Ba3CrTe4Br [I4/mcm]
functional: PBE
V/N: 36.4 A^3/atom

orthorhombic InCsBr<sub>2</sub> [Pmc2<sub>1</sub>, No. 26]
functional: r²SCAN+rVV10
ρ<sub>calc</sub>: 4.73 g/cc
atomisation energy per atom: 2.96 eV/atom

orthorhombic VGdB<sub>4</sub> [Cmmm, No. 65]
functional: r2SCAN
maximum magnetic moment on an individual atom: 6.96 Bohr magnetons
magnetization: 1.32 T
magnitude of the spin polarisation P at the Fermi energy: 23 %
E(lowest non-FM order) − E(FM): 5 meV per magnetic atom

orthorhombic Zr<sub>3</sub>P [Cmcm, No. 63]
functional: r2SCAN
net magnetization: 0.00 μB per atom

triclinic Nb<sub>2</sub>TiBr<sub>6</sub> [P1, No. 1]
functional: r²SCAN+D4
computed bandgap: 0.92 eV

hexagonal Ga<sub>3</sub>Rh<sub>2</sub>La [P6/mmm, No. 191]
functional: PBE
ρ<sub>calc</sub>: 8.39 g/cc
decomposition energy (negative if stable): 15 meV/atom
atomisation energy per atom: 4.66 eV/atom
N(E<sub>F</sub>): 0.62 per eV per atom

rock-salt barium telluride
functional: HSEsol
computed bandgap: 2.18 eV

WIr [P4/mmm]
functional: r2SCAN
bulk elastic modulus: 363 GPa

Mn2OBr2 [I-4m2]
functional: r²SCAN+U
ΔH<sub>f</sub>: -1.45 eV/atom

rhombohedral CoScH<sub>6</sub> [R-3m, No. 166]
functional: r2SCAN
ρ<sub>calc</sub>: 3.55 g/cc
atomisation energy per atom: 3.09 eV/atom

cubic lanthanum oxybromide (LaOBr) [P2<sub>1</sub>3, No. 198]
functional: HSEsol
ΔH<sub>f</sub>: -3.07 eV/atom

cubic InPtLuLi [F-43m, No. 216]
functional: r²SCAN with spin-orbit coupling
average spin splitting at the Fermi level (r2SCAN): 90 meV

rhombohedral WMnLiCl<sub>6</sub> [R3, No. 146]
functional: r²SCAN+U
ΔH<sub>f</sub>: -1.49 eV/atom

tetragonal Sn<sub>2</sub>Pt<sub>2</sub>U [P4/nmm, No. 129]
functional: r2SCAN
ρ<sub>calc</sub>: 12.91 g/cc
decomposition energy (negative if stable): 62 meV/atom
atomisation energy per atom: 5.31 eV/atom
N(E<sub>F</sub>): 0.44 per eV per atom

triclinic Co<sub>2</sub>Rb<sub>5</sub>F<sub>12</sub> [P-1, No. 2]
functional: r²SCAN+U
remark: the magnetic order is undecided
net magnetization: 0.26 μB per atom

orthorhombic Ag<sub>2</sub>BaGeSe<sub>4</sub> [I222, No. 23]
functional: r2SCAN
net magnetization: 0.00 μB per atom